{"compound": "m-HfO2", "system": "point defect Mo_i, total magnetic moment 1 μB for q = +1 and 0 μB for q = 0", "method": "r2SCAN + one-dimensional multiphonon theory with HSE06 coupling", "remark": "the spin is unsure; other routes probably dominate; such values missed their lab check badly, and real capture can be far faster", "direct non-radiative multiphonon capture cross-section for electrons at 300 K, defect initially in charge state +1 [cm²]": 9.9e-15}
{"compound": "beta-Si3N4", "space_group": "P6_3/m", "system": "H_i-P_Si, spin magnetic moments of 0 and 1 μB in charge states +2 and +1, respectively, metastable in charge state +2", "method": "HISS + one-dimensional multiphonon theory with HSE06 coupling", "remark": "a lower electronic state was found; it has rearranged away from the named sites; one charge is never the lowest (negative U); the pair isn't bound at some charges; the carrier changes its orbital on the way; one vibration describes it poorly; from an extrapolated curve; near or past the s-wave limit, so it only shows fast capture; such values missed their lab check badly, and real capture can be far faster", "direct non-radiative multiphonon capture cross-section for electrons at 300 K, defect initially in charge state +2 [cm²]": 3.6e-13}
{"compound": "4H-SiC", "system": "V_C-As_Si, hexagonal Si site plus cubic (k) C site, M(q = 0) = 1 μ_B, M(q = -1) = 0 μ_B", "method": "HISS + one-dimensional multiphonon theory with HSE06 coupling", "remark": "depends on where the coupling is taken; such values missed their lab check badly, and real capture can be far faster", "direct non-radiative multiphonon capture cross-section for electrons at 300 K, defect initially in charge state 0 [cm²]": 9.2e-16}
{"compound": "Si-I", "system": "point defect Y_Si, total magnetic moment 1 μB for q = 0 and 0 μB for q = -1", "method": "DD-r2SCAN + one-dimensional multiphonon theory with HSE06 coupling", "remark": "from an extrapolated curve; such values missed their lab check badly, and real capture can be far faster", "direct non-radiative multiphonon capture cross-section for electrons at 300 K, defect initially in charge state 0 [cm²]": 2.2e-21}
{"compound": "wurtzite GaN", "system": "V_N-In_Ga, total magnetic moment 1 μB for q = +2 and 0 μB for q = +1", "method": "HISS + one-dimensional multiphonon theory with HSE06 coupling", "remark": "such values missed their lab check badly, and real capture can be far faster", "hole-capture cross section of the +1 charge state at 300 K, direct multiphonon process [cm²]": 4e-19}
{"compound": "Ga1 In1 O4 Zn1", "space_group": "P2/m", "system": "point defect V_Ga, ordered-cation model, N↑ − N↓ equivalent to 1 μB at q = -2 and 0 μB at q = -3", "method": "r2SCAN + one-dimensional multiphonon theory with HSE06 coupling", "remark": "one charge is never the lowest (negative U); the same atoms are lower as another defect; less sure for a partly filled level; from an extrapolated curve; other routes probably dominate; such values missed their lab check badly, and real capture can be far faster", "hole-capture cross section of the -3 charge state at 300 K, direct multiphonon process [cm²]": 3.3e-17}
{"compound": "quartz (SiO2)", "space_group": "P3_221", "system": "point defect P_O, total magnetic moment 2 μB for q = +1 and 1 μB for q = 0", "method": "HISS + one-dimensional multiphonon theory with HSE06 coupling", "remark": "the spin is unsure; such values missed their lab check badly, and real capture can be far faster", "hole-capture cross section of the 0 charge state at 300 K, direct multiphonon process [cm²]": 4.3e-21}
{"compound": "α-Ge", "system": "point defect Au_Ge, total magnetic moment 1 μB for q = 0 and 0 μB for q = -1", "method": "DD-r2SCAN + one-dimensional multiphonon theory with HSE06 coupling", "remark": "the spin is unsure; from an extrapolated curve; other routes probably dominate; such values missed their lab check badly, and real capture can be far faster", "direct non-radiative multiphonon capture cross-section for electrons at 300 K, defect initially in charge state 0 [cm²]": 1.8e-21, "hole-capture cross section of the -1 charge state at 300 K, direct multiphonon process [cm²]": 5.4e-18}